crystal, symmetry, system, theory, remark, result
(101) surface of α-cristobalite SiO2 with a single-silanol density of 4.9 nm⁻², -, "N atom (in NH; bonded to H, and to O of the surface; accepting an H bond from O) of reacted atomic N (turned into NH (with H from the slab, on O)), at a coverage of 0.61/nm²", r2SCAN ΔSCF on r2SCAN+rVV10 geometries, "not checked against measurements; other products may be lower; less sure, as electrons probably drifted into a level that the hole pulls down; about the mean of a spin-split line", nitrogen 1s core-electron binding energy shift (ΔCEBE) from N bonded to 3 H in gaseous NH3 1.26 eV; N 1s final-state shift (screening part only) vs. N bonded to 3 H in NH3(g) -1.88 eV
a-InGaZnO4 (6.9 OH/nm²), -, "N atom (in C11H24N3Zr; bonded to H, 2 C and Zr; donating an H bond to O) of reacted ZrCp(NMe2)3 (turned into C11H24N3Zr (with H from the slab, on Ga and O)), at a coverage of 0.86/nm²", r2SCAN ΔSCF on r2SCAN+rVV10 geometries, "not checked against measurements; one small patch, and a learned potential made the glass; the surface is metastable, as it has a lower form; other products may be lower", "N 1s chemical shift relative to N bonded to 2 C and Zr in gaseous cyclopentadienyltris(dimethylamido)zirconium, averaged over 3 such atoms 1.81 eV; initial-state part of the N 1s shift (relative to N bonded to 2 C and Zr in gaseous ZrCp(NMe2)3, a mean over 3 such atoms) 2.30 eV; final-state (screening) part of the N 1s shift (relative to N bonded to 2 C and Zr in gaseous ZrCp(NMe2)3, a mean over 3 such atoms) -0.49 eV"
Si3N4 capped with SiO2, -, N atom (bonded to 1 N at 1.51 Å and 2 Si at 1.72 to 1.82 Å; 2.6 Å from the defect's centre; 3.5 Å into the amorphous Si3N4 from the interface) at interstitial O (charge 0; 2.4 Å into the amorphous Si3N4 from the interface) in a stack, r2SCAN ΔSCF on HSE06 geometries, atoms' shifts narrowly missed their lab check; one small model of the interface; atoms move off their sites, defect-induced shift in the N 1s binding energy of the same atom 0.85 eV
amorphous HfO2 with 6.7 OH per nm², -, "N atom (bonded to 2 C and Al; accepting an H bond from O) of intact adsorbed Al(NMe2)3, coverage 0.84 per nm²", PBEsol ΔSCF on r2SCAN+rVV10 geometries, "not checked against measurements; one small patch, and a learned potential made the glass; at best metastable, as a reacted form is lower", ΔE_B(N 1s) relative to N bonded to 2 C and Al in Al(NMe2)3(g) -0.63 eV
hydroxyl-covered monoclinic ZrO2(-111) with a bridging OH density of 4.5 × 10¹⁴ cm⁻², -, "N atom (in C9H17N2O3Zr; bonded to 2 C and Zr, and to Zr of the surface; one of 2 alike) of the adsorbed product of the step O-Zr(C5H5)(NMe2)2* + O3 → O-Zr(NMe2)2(C5H5O3)* (earlier: ZrCp(NMe2)3 binds at O-H and loses NMe2 as HNMe2), at a coverage of 0.75/nm²", HSE06 ΔSCF on r2SCAN+rVV10 geometries, not checked against measurements; the product may have lower forms, "N 1s chemical shift relative to N bonded to 2 C and Zr in gaseous cyclopentadienyltris(dimethylamido)zirconium, averaged over 3 such atoms -0.13 eV"
uncovered (100) face of copper, -, "N atom (in N2; bonded to N, and to Cu of the surface) of reacted N2O (split into N2 (on Cu) and O (on Cu)), at a coverage of 0.99/nm²", PBEsol ΔSCF on r2SCAN+rVV10 geometries, not checked against measurements; other products may be lower, "N 1s XPS BE shift (ref. N bonded to N in N2O gas, adsorbate-free surface WF added) -3.20 eV"
beta-Si3N4, "P63/m, #176", "Pt_Si defect, charge -2, atom: N with 2 Si at 1.67 to 1.69 Å and 1 Pt at 2.01 Å, 2.0 Å from the defect", r2SCAN ΔSCF, such values missed their lab check; the ground state's spin is unsure, N 1s core-level shift relative to the same site in the perfect crystal -1.74 eV; N 1s binding energy minus its site-averaged value in the defect-free lattice -2.05 eV; initial-state contribution to the N 1s core-level shift relative to the same site in the perfect crystal -1.09 eV; final-state contribution to the N 1s core-level shift relative to the same site in the perfect crystal -0.65 eV